First-principles data

## SnSTe, sheet
PBEsol+SOC results
remark: doubtful
workfunction: 5.45 eV